First-principles data

HSE06 run on Lu8O8H7F in R3m, at a pressure of 10 GPa finished: theoretical band-gap energy = 4.35 eV
MVS run on CsCoS2 in R3m finished: theoretical band-gap energy = 1.00 eV
M08-HX run on Sr2NbN3 in C2/c, biaxial ε∥ = -1%, (001) plane (remark: doubtful: the step to a band edge, which was taken from another method's bands, may not hold here) finished: theoretical band-gap energy = 5.61 eV
r²SCAN run on CrGa2Bi2 in Ibam finished: theoretical band-gap energy = 0.00 eV
HSE06 run on Pt6Co5Si in Cmmm finished: theoretical band-gap energy = 0.00 eV
GGA-PBEsol run on Ba2Pd2SeS3 in Pm finished: theoretical band-gap energy = 0.17 eV
WC run on Ba5LiZn4 in P4/mmm finished: theoretical band-gap energy = 0.00 eV
LDA run on NiAl2S4 in C2/m (remark: not the ground state; doubtful) finished: theoretical band-gap energy = 0.00 eV
HSE06 run on Pd5InSb in P4/mmm finished: theoretical band-gap energy = 0.00 eV
AM05 run on YbPt5 in P6/mmm, +2.4% [0001] uniaxial strain finished: theoretical band-gap energy = 0.00 eV
DD-r2SCANH run on K2Li4SbAs in Pmm2, +2.25% biaxial strain in the (001) plane, other dimensions held finished: theoretical band-gap energy = 1.75 eV
N12 run on TaW7 in P4/mmm, +2% equibiaxial strain in (100), other strain components zero finished: theoretical band-gap energy = 0.00 eV
r2SCAN+D3(BJ) run on C6H10Cl4N4Sn in P-1 finished: theoretical band-gap energy = 1.82 eV
r²SCAN run on In2ZnN in Cmcm, uniaxial ε_[100] = +3%, ε⊥ = 0 finished: theoretical band-gap energy = 0.00 eV
LDA+U run on Li3MoO3H3 in R3 finished: theoretical band-gap energy = 2.76 eV
M08-HX run on C4H7BrINS2 in Cc, -1.5% uniaxial strain along [100] finished: theoretical band-gap energy = 5.97 eV